Calculated properties

Within rev-vdW-DF2, the band of the antisymmetric Si-C stretch of CH3 bonded to Si (mixed with the rock of CH3 bonded to Si; 2 modes per cell) at the reacting site after the step N-H* + SiMe3(NMe2) → N-SiMe3* + HNMe2 on Si(100)-(2×1) with 0.5 ML NH₂ and 0.5 ML H (one of each on every dimer, NH₂ all on one side of the row) (1.2 nm² cell) (remark: not checked against measurements; the product may have lower forms) is found to have a per-cell infrared absorption intensity for light polarized normal to the surface of 0.9 km/mol.